In impurity in the Σ17 (410)/[001] symmetrical tilt grain boundary of fcc Cu, most stable site, one solute atom per 0.79 nm² by r²SCAN → shortest In-Cu distance from the solute 2.68 Å, Bader partial charge of the In impurity atom 0.51 e, Voronoi polyhedral volume of the In solute atom 15.5 Å3